Calculated properties

formula & system & theory & Hirshfeld charge of the boron atom [e] & net Hirshfeld charge of each methyl (CH3) ligand [e] & Hirshfeld charge of the coordinated thf [e] \\
\hline
gaseous BMe3(thf) & name: trimethyl(tetrahydrofuran)boron & ωB97X-D3(BJ) & 0.09 & -0.14 & 0.33 \\